Calculated properties

compound	functional	remark	energy difference between substitutional H and the most stable state of H there [eV]	ΔE(H_i) relative to the most stable H state there [eV]
H diffusion along the Σ11 (332)[1-10] symmetric tilt grain boundary in bcc Mo	DFT (r2SCAN)	this method missed its lab check	1.64	0.00